crystal, case, functional, remark, gallium-69 contact hyperfine constant [MHz], ⁶⁹Ga anisotropic hyperfine parameter b (A∥ = a + 2b) [MHz]
gallium mononitride, "Fe(Ga), charge 0, spin 5/2, about C3v symmetry, nucleus: Ga with 4 N at 1.94 to 1.95 Å, 3.19 Å from the atom with the most spin, mean of 6 alike", r2SCAN on HSE06 geometries, the isotropic part lacks core polarization; in a test radical the isotropic part was over 25% off the all-electron value, 7.32, 1.00